First-principles data

the reaction Ru(acac)* → Ru* + acac* on Al/Ru-terminated RuAl(110), acac: acetylacetonate by rev-vdW-DF2 (remark: this method missed its lab check) => activation energy (E_a) relative to the adsorbed reactant state 0.48 eV
reaction Mo((CH3)3CN)2Cl2* → Mo((CH3)3CN)Cl2* + (CH3)3CN* on Mo(110) precovered with 2.3 (CH3)3CN per nm², surface cell area 1.75 nm² by r2SCAN+rVV10//rev-vdW-DF2 (remark: the same calculation in rev-vdW-DF2 missed its lab check on clean surfaces' barriers; it may split as it lands; the barrier may be too high, as the path starts above the reactants' lowest state) => activation energy (E_a) relative to the adsorbed reactant state 1.55 eV